At the HISS+SOC level, rhombohedral BiMgO3(11-20) [R-3, rhombohedral] (8.4 Å slab) shows a theoretical bandgap energy of 2.53 eV.

At the HISS level, tetragonal ThP2S6 [P42/m, tetragonal] shows a theoretical smallest valence-to-conduction band gap at the same k-point of 4.082 eV.

According to EAM (force field), MgZrPtPd [F-43m] has a lowest Γ-point phonon frequency excluding acoustic modes (imaginary reported as negative) of 112.5 cm⁻¹.

At the HSE level, Se substituting for S (site 5 of 8) in CdHg2Zn5S8 [P3m1] (1 in 24) (remark: doubtful: it includes the strain energy of another functional's geometry) shows a ΔE_sub of 0.15 eV.

According to GGA-PBEsol, tetragonal HgCdGeSiP4 [I-4, tetragonal] has an isotropic aggregate VS of 2.766 km s⁻¹ and a ΘD (elastic) of 330.0 K.

At the GGA-PBEsol level, Sr3PtIn3Sn2 [P-62m] shows a theoretical bandgap energy of 0.00 eV.

According to GGA-PBEsol, monoclinic aluminium orthovanadate (AlVO4) [C2/m, monoclinic] (remark: without LO-TO splitting) has a top zone-centre optical mode of 972 cm⁻¹.

According to MACE-MPA-0 (machine-learned potential), tetragonal ZnPt4Fe [P4/mmm, tetragonal] (remark: without LO-TO splitting) has a top zone-centre optical mode of 243 cm⁻¹.

According to WC, triclinic MoTi5(001) [P-1, triclinic] (13.2 Å slab) has a mean density of states in a window of roughly ±0.2 eV centred on EF of 1.551 states/eV per atom.

According to r²SCAN, neutral V_Y in tetragonal GaInYLa [P4mm, tetragonal] (supercell size: 32 atoms, reference: pure elements) has a formation energy E_f of 1.55 eV.

At the HSE level, monoclinic VTi2C2(001) [C2/m, monoclinic] (11.0 Å slab) (remark: doubtful: it includes the strain energy of another functional's geometry) shows an E_surf of 2.57 J/m².

At the HSE level, Tl_Al (12-fold site) in monoclinic Al5Au7 [C2/m, monoclinic] (1-in-15 replacement) shows a mean density of states in a window of roughly ±0.4 eV centred on EF of 0.233 states/eV per atom.